When an O atom (bonded to 1 Ga and 2 Zn at 1.77 to 1.91 Å) in melt-quenched amorphous InGaZnO4 (quench rate 270 K/ps) (defect-free, melt-quenched sample 5) is calculated with LAK on r2SCAN geometries (remark: such values missed their lab check; a learned potential made the glass), the ¹⁷O quadrupolar coupling constant C_Q is 3.64 MHz.